Q: What does WC give for Al$_{5}$NbTi$_{6}$ (space group P2/m, #10) (remark: doubtful: it includes the strain energy of another functional's geometry)?
A: The heat of formation is -0.4 eV per atom.